First-principles data

tetragonal HfTiN<sub>2</sub> [#123] | DFT-r2SCAN | TCR at 300 K: 0.39 % per K | electrical resistivity at 77 K: 3.1 uOhm cm | ρ<sub>wire</sub> (8 nm, 300 K, best of three axes): 25 uOhm cm | current-weighted electron mean free path at 300 K: 2.9 nm | transport relaxation time τ<sub>tr</sub> (Drude model, 300 K): 3.3 fs | electronic thermal conductivity from the Wiedemann–Franz law at 300 K: 31 W m⁻¹ K⁻¹
trigonal Ag<sub>2</sub>Sc<sub>2</sub>TiS<sub>6</sub> [#162], p-type conduction | r²SCAN + SOC (remark: The undoped crystal's own electrons and holes change the coefficient by 10 μV/K or more up to 10¹⁸ per cm³ at 600 K and up to 10¹⁹ at 900 K, and the second set's often at heavier doping and lower temperature too. Those values hang on the gap, and on giving electrons and holes the same relaxation time. r2SCAN usually makes a gap too narrow. HSE06 gives these bands a gap of 1.23 eV) | max. power factor/τ (T = 300 K): 29 ×10¹⁰ W/(m K² s) | max. power factor/τ (T = 600 K): 62 ×10¹⁰ W/(m K² s) | max. power factor/τ (T = 900 K): 88 ×10¹⁰ W/(m K² s)